Simulation summary

1. Y<sub>4</sub>C<sub>4</sub>IBr<sub>3</sub>, freestanding sheet: DFT-PBEsol (remark: doubtful) work function 4.48 eV